[RPBE] Si diffusion along the Σ11 (332)[1-10] symmetric tilt grain boundary in bcc Mo (remark: the same calculation in r2SCAN missed its lab check): energy change on segregation from the lowest-energy site in bulk Mo (negative if energetically favourable) = -0.57 eV